KTl2TaSe4 (space group I-42m), neutral Tl_{Ta}, 32-atom cell, from the pure elements by r²SCAN => defect formation enthalpy ΔHf 4.4 eV
MgSc2Zn (space group P4/mmm), neutral Sc-on-Mg antisite, 32-atom cell, from the pure elements by PET-OMat-S (machine-learned potential) => defect formation enthalpy ΔHf 0.5 eV
Sc5Ni2Bi (space group I4/mcm), neutral v_{Ni}, 32-atom cell, from the pure elements by PET-OMat-S (machine-learned potential) (remark: doubtful: it relaxed to a cell whose proportions differ from the given one's by over 8%) => defect formation enthalpy ΔHf 1.6 eV
Bi5SbTe9 (space group P3m1), neutral Sb_{i}, 45-atom cell, from the pure elements by r2SCAN+D3(BJ) => defect formation enthalpy ΔHf 2.6 eV
ZrSb (space group Cmcm), neutral v_{Zr} (10-fold site), 36-atom cell, Sb-rich by HSE (remark: doubtful: it includes the strain energy of another functional's geometry) => defect formation enthalpy ΔHf 1.7 eV
BeHgGeSe4 (space group I-4), neutral Ge_{Be}, 35-atom cell, from the pure elements by MACE-MPA-0 (machine-learned potential) (remark: doubtful) => defect formation enthalpy ΔHf 1.6 eV
Au5Ag2Cu (space group C2/m), neutral Cu_{i}, 32-atom cell, from the pure elements by PET-MAD-S 1.6 (machine-learned potential) => defect formation enthalpy ΔHf 1.6 eV
Nb4SnC2S (space group P-6m2), neutral C_{S}, 32-atom cell, from the pure elements by r2SCAN+rVV10 => defect formation enthalpy ΔHf 2.1 eV
RhPdGa (space group I4mm), neutral Rh_{Ga}, 27-atom cell, from the pure elements by r²SCAN => defect formation enthalpy ΔHf 2.2 eV
Ta3W4Mo2 (space group P-3m1), neutral Mo_{Ta} (next to 1 Mo, 3 Ta and 4 W), 36-atom cell, from the pure elements by HSE (remark: doubtful: it includes the strain energy of another functional's geometry) => defect formation enthalpy ΔHf -0.1 eV
In3GaSe4 (space group P1), neutral v_{Ga} (site 1 of 2), 32-atom cell, from the pure elements by DFT-LDA (remark: doubtful: it includes the strain energy of another functional's geometry) => defect formation enthalpy ΔHf 2.4 eV
Fr2HCl (space group R-3m), neutral v_{Cl}, 28-atom cell, from the pure elements by GGA-PBEsol => defect formation enthalpy ΔHf 4.2 eV
W3MoSe2Te6 (space group P-6m2), neutral Se-on-Te antisite (site 1 of 3), 36-atom cell, from the pure elements by PET-OMAD-S (machine-learned potential) (remark: doubtful: it includes the strain energy of another functional's geometry) => defect formation enthalpy ΔHf -0.7 eV
W2GaSi3 (space group P4mm), neutral W-on-Ga antisite, 24-atom cell, from the pure elements by r²SCAN => defect formation enthalpy ΔHf 1.5 eV
Mg7TiH16 (space group Fm-3m), neutral Mg vacancy (site 1 of 2), 24-atom cell, from the pure elements by LAK (remark: doubtful: it includes the strain energy of another functional's geometry) => defect formation enthalpy ΔHf 1.8 eV
Ge7Si (space group Pm), neutral Si-on-Ge antisite (site 6 of 7), 32-atom cell, Si-rich by SG4 (remark: doubtful: it includes the strain energy of another functional's geometry) => defect formation enthalpy ΔHf 0.1 eV
HfZr5C5 (space group P-1), neutral C vacancy (site 2 of 3), 33-atom cell, from the pure elements by HSE (remark: doubtful: it includes the strain energy of another functional's geometry) => defect formation enthalpy ΔHf 1.2 eV
Sr2PbGe2 (space group Cmmm), neutral O_{i}, 30-atom cell, from the pure elements by vdW-DF2 (remark: doubtful: it includes the strain energy of another functional's geometry) => defect formation enthalpy ΔHf -3.8 eV
Si6C5Ge (space group C222), neutral C_{i}, 72-atom cell, from the pure elements by HSE (remark: doubtful: it includes the strain energy of another functional's geometry) => defect formation enthalpy ΔHf 4.3 eV
HfTiMo2N4 (space group C2/m), neutral Hf vacancy, 32-atom cell, from the pure elements by r2SCAN+SOC (remark: doubtful: it includes the strain energy of another functional's geometry) => defect formation enthalpy ΔHf 2.6 eV
Ti3MoSi4 (space group Cmc21), neutral Mo vacancy, 32-atom cell, from the pure elements by r²SCAN => defect formation enthalpy ΔHf 1.7 eV
Sr2FeAs2O6 (space group C2/m), neutral O interstitial, 33-atom cell, from the pure elements by r²SCAN => defect formation enthalpy ΔHf -2.0 eV
Si (space group P2221), neutral H interstitial, 72-atom cell, from the pure elements by SevenNet-l3i5 (machine-learned potential) => defect formation enthalpy ΔHf 0.4 eV
Mn2GeS4 (space group Fd-3m), neutral Ge-on-Mn antisite, 28-atom cell, from the pure elements by MACE-MPA-0 (machine-learned potential) => defect formation enthalpy ΔHf 1.0 eV
Ag2Zn3Al2 (space group C2/m), neutral B_{i}, 28-atom cell, from the pure elements by GGA-PBEsol => defect formation enthalpy ΔHf 1.6 eV
BaAu3Ga2 (space group P6/mmm), neutral v_{Au}, 36-atom cell, from the pure elements by OFR2 (remark: doubtful: it includes the strain energy of another functional's geometry) => defect formation enthalpy ΔHf 0.8 eV
Hf6Fe5Ni (space group Immm), neutral Hf_{Fe} (site 2 of 3), 24-atom cell, from the pure elements by AM05 (remark: doubtful: it includes the strain energy of another functional's geometry) => defect formation enthalpy ΔHf 2.4 eV
Hf2MoGa5 (space group I4/mmm), neutral v_{Ga} (next to 6 Ga, 4 Hf and 2 Mo), 32-atom cell, from the pure elements by HSE (remark: doubtful: it includes the strain energy of another functional's geometry) => defect formation enthalpy ΔHf 1.7 eV
In5Al2As7 (space group I-4m2), neutral In_{Al}, 28-atom cell, from the pure elements by DFT-LDA (remark: doubtful: it includes the strain energy of another functional's geometry) => defect formation enthalpy ΔHf 0.4 eV
ScHfPd6 (space group P63/mmc), neutral v_{Hf}, 32-atom cell, from the pure elements by DFT-LDA (remark: doubtful: it includes the strain energy of another functional's geometry) => defect formation enthalpy ΔHf 6.5 eV
Ga6P3As2Sb (space group Pmm2), neutral v_{Ga} (site 1 of 6), 24-atom cell, from the pure elements by r²SCAN => defect formation enthalpy ΔHf 3.8 eV
AgIn2 (space group Fm-3m), neutral In_{Ag}, 24-atom cell, In-rich by MS-PBEl (remark: doubtful: it includes the strain energy of another functional's geometry) => defect formation enthalpy ΔHf 0.2 eV